DFT results

When the etch step (*Ge)GeI3 → *GeI + GeI2(g) (GeI2 leaving; once the site has reacted with 2 HI) on (2×1)-reconstructed Ge(100) surface with each dimer atom capped by a single H (simulation box with 1.28 nm² in-plane area) is calculated with r²SCAN+rVV10 (remark: this method missed its lab check on barriers), the kinetic barrier is 0.59 eV and the maximum energy increase from any state to any later state along the reaction path, counting desorption is 1.01 eV.

We ran HSE06-D3(BJ)//r²SCAN+rVV10 on the reaction O-H* + SnCl4 → O-SnCl3* + HCl (first ligand exchange) on low-cristobalite SiO2(101) carrying 4.9 single (Q³) SiOH groups per 100 Å² (simulation box cross-sectional area: 1.63 nm2) (remark: r2SCAN+rVV10 missed its lab check on barriers) and found that its activation energy Ea measured from the adsorbed state is 0.85 eV, its energy of the activated complex with the isolated reactants taken as zero is 0.16 eV, its reverse activation energy relative to the adsorbed products is 0.38 eV and its overall barrier height including desorption, max(Ej − Ei) over all states i and later states j is 0.86 eV.

When the etch step CH2F2(g) → CH2F (on 1 Si) + F (on 1 Si) (CH2F2 breaking its C-F bond) on bare Si(111), with adatoms and rest atoms (2×2) (1.54 nm² cell) is calculated with RPBE//r²SCAN+rVV10 (remark: not checked against measurements), the Ea from the adsorbed state is 0.82 eV, the relative energy of the transition state, with the separated reactants as zero is 0.90 eV, the Ea,rev is 3.56 eV and the overall energy barrier (largest energy rise from any state to any later state) is 0.90 eV.

When the etch step Cl(g) → Cl (on the site's own Si), with the surface's Ge-Si parted (the first reaction of Cl• near the Si-Si back bond of (*Ge)(*Si)SiCl2; once the site has reacted with 1 Cl2) on Si0.5Ge0.5(100)-(2×1), with one Cl on each dimer atom (1.22 nm² cell) is calculated with HSE06-D3(BJ)//r²SCAN+rVV10 (remark: this method missed its lab check on barriers; another bond may react more easily; includes the strain of a crowded layer; its electronic state is in doubt; one random arrangement of the alloy; semilocal DFT tends to lower or remove radicals' barriers; the etchant has already bound at the start; the saddle may be that of another motion), the reaction barrier with respect to the path's starting point is 0.27 eV.

We ran RPBE//r²SCAN+rVV10 on the reaction AlCl3(g) → AlCl2* + Cl* (dissociative adsorption) at the two atoms of one dimer (bare Si and bare Si) on 2×1-reconstructed 3C-SiC(001) surface, otherwise fully H-terminated (slab model with a 1.52 nm² lateral cell) (remark: r2SCAN+rVV10 missed its lab check on barriers; a higher saddle may lie on the way; the saddle covers only a later part of the step) and found that its barrier height with respect to the start of the path is 0.01 eV and its ΔE‡ measured from the infinitely separated reactants is -1.69 eV.

When the reaction O-H* + BF3 → O-BF2* + HF (first ligand exchange) on hydroxylated α-Al2O3(0001), with 15.3 bridging OH per nm² (1.37 nm² cell) is calculated with rev-vdW-DF2//r²SCAN+rVV10 (remark: r2SCAN+rVV10 missed its lab check on barriers; a higher saddle may lie on the way), the activation energy Ea measured from the adsorbed state is 1.23 eV, the energy of the activated complex with the isolated reactants taken as zero is -0.18 eV, the backward barrier from an intermediate is 0.94 eV and the overall barrier height including desorption, max(Ej − Ei) over all states i and later states j is 1.26 eV.

When the ligand transfer F* + MoO2Cl2 → Cl* + MoO2FCl, which hands Cl to a top La atom (originally bonded to 9 F) on LaF3(0001) (1.33 nm² cell) is calculated with HSE06-D3(BJ)//r²SCAN+rVV10 (remark: r2SCAN+rVV10 missed its lab check on barriers; a higher saddle may lie on the way; a lower path may exist), the Ea from the adsorbed state is 0.20 eV and the relative energy of the transition state, with the separated reactants as zero is -1.25 eV.